| crystal | space group | theory | remark | result |
|---|---|---|---|---|
| Zn3GaAl | #186 | r2SCAN meta-GGA | - | absorption of a small sphere in water (400 to 700 nm) 3.0 μm²/μm³; absorption of a small sphere in water (700 to 1350 nm) 0.74 μm²/μm³ |
| Zr2Ni3Ir3 | #47 | r2SCAN meta-GGA | - | sizes of spin moments (with spin-orbit coupling, Ni) 0.46 μB; sizes of spin moments (with spin-orbit coupling, Ir) 0.19 μB; net spin moment (with spin-orbit coupling) 1.54 μB per formula unit |
| RuSbAs | #31 | r2SCAN meta-GGA | - | gap slope with pressure 0.6 meV/GPa; calculated gap slope with log volume -0.09 eV; calculated least direct gap slope with log volume -0.80 eV; hydrostatic bulk modulus 140 GPa |
| LaNiZnAl | R3m | r2SCAN meta-GGA | metallic, and in good metals electrons carry most of the heat | electronic thermal conductivity by Wiedemann Franz at 300 K 11 W/(m K); bulk over shear modulus 2.79; longitudinal sound speed 4.34 km/s; transverse sound speed 2.13 km/s; mean sound speed 2.40 km/s; Debye temperature 263 K; minimum lattice thermal conductivity 0.65 W/(m K) |
| YZn2In | #51 | r2SCAN meta-GGA | - | interband ε2 (3 eV) 15; interband ε2 (5 eV) 7.0 |
| Heusler Ru2HfSn | #225 | r2SCAN meta-GGA | - | sunlight absorbed by an opaque piece 51 %; daylight through a 10 nm film 18 %; mean interband ε2 from 800 to 2500 nm 11 |
| antiperovskite Y3TlC | Pm-3m | r2SCAN meta-GGA | - | interband ε2 (3 eV) 16; interband ε2 (5 eV) 7.4 |
| WMoTeSe2S | #156 | r2SCAN+rVV10 | - | volume 21.1 Å³ per atom |